Computed values

ScPb2TaO6 (space group Amm2), +2% biaxial strain in the (001) plane by DFT (PBE) → wavenumber of the lowest-lying optical phonon at the Brillouin zone centre (negative if imaginary) 34.40 1/cm